Simulation summary

Within r²SCAN on r²SCAN+rVV10 geometries, a surface N atom (bonded to 2 H and Si, and to Hf of the adsorbate; donating an H bond to N; 0.1 Å above the adsorbate-free surface's top heavy atom; one of 3 alike) beside the adsorbed product of the step Hf-N-H* + AlCl3 → Hf-N-AlCl2* + HCl (earlier: HfCl4 binds at N-H and loses Cl as HCl, then NH3 replaces the grafted group's Cl with NH2, releasing HCl (three times)) on (0001) surface of β-Si$_3$N$_4$ with NH$_2$ and NH coverages of 6.0 and 6.0 nm⁻² (coverage 0.67 per nm²) (remark: the product may have lower forms) is found to have a Bader charge of N (ground state) of -1.63 e, a Bader charge of N (with the core hole, counting its charge) of -1.41 e and a range of the initial-state N 1s shifts over the like atoms (highest less lowest) of 0.41 eV.